At the PW91 level, rock-salt lead(II) sulfide shows an energy of formation of -0.57 eV per atom. As measured, PbS (Fm-3m) has a formation enthalpy of -100 kJ/mol (298 K).
At the DFT (PBEsol) level, MoWN2 (P-6m2) shows an energy of formation of -0.41 eV per atom.
At the DFT (PBEsol) level, ReC2 (P6_3/mmc) shows an energy of formation of 1.36 eV per atom.
According to PET-OMAD-S (machine-learned potential), W4Nb (R-3m) has an energy of formation of -0.03 eV per atom.
According to DFT (PBEsol), Zr3NbN4 (Pm-3m) has an energy of formation of -1.73 eV per atom.
At the DFT-LDA level, Y3LuNi4Sb4 (P-43m) shows an energy of formation of -0.98 eV per atom.
According to DFT (PBE), Si2GeSn (Fmm2) has an energy of formation of 0.20 eV per atom.
At the r2SCAN+D4 level, Al2PN (R3m) (remark: doubtful: it includes the strain energy of another functional's geometry) shows an energy of formation of -0.86 eV per atom.